Computed values

With PET-OMat-S (machine-learned potential), we obtain for LaIrGe2 [Cmcm] a lowest optical phonon at the zone centre (negative if imaginary) of 38.52 cm⁻¹.
With PET-OMat-S (machine-learned potential), we obtain for LaPtSn2Si [I4mm] a lowest optical phonon at the zone centre (negative if imaginary) of 67.36 cm⁻¹.
With rVV10, we obtain for C5OsSe5 [C2/c] a lowest optical phonon at the zone centre (negative if imaginary) of 12.64 cm⁻¹.
Calculations on Ir2CuAl [P4/mmm] with vdW-DF-C09 yield a lowest optical phonon at the zone centre (negative if imaginary) of 77.11 cm⁻¹.
With MACE-MPA-0 (machine-learned potential), we obtain for Cu3Co5 [Pmm2] a lowest optical phonon at the zone centre (negative if imaginary) of 88.01 cm⁻¹.
Calculations on ordered NiGe0.4Si0.6 [P2/m] with MACE-MPA-0 (machine-learned potential) yield a lowest optical phonon at the zone centre (negative if imaginary) of -49.93 cm⁻¹.
With PET-OMAD-S (machine-learned potential), we obtain for Na3BrI2 [Imm2] a lowest optical phonon at the zone centre (negative if imaginary) of 23.74 cm⁻¹.
Calculations on Ni9ZnBi2 [P4/mmm] with SevenNet-0 (machine-learned potential) yield a lowest optical phonon at the zone centre (negative if imaginary) of 54.88 cm⁻¹.